DFT results

| Crystal | Space group | Theory | Result | expt. |
|---|---|---|---|---|
| RuPtInSb | Cm | DFT (PBE) | formation energy -0.19 eV/atom | - |
| sodium hydride | Fm-3m, no. 225 | DFT (PBE) | mean electronic relative permittivity 3.116; long-wavelength refractive index (mean over directions) 1.765; birefringence (extraordinary less ordinary index) 0.000 | refractive index = 1.47 (B1, at 589 nm) |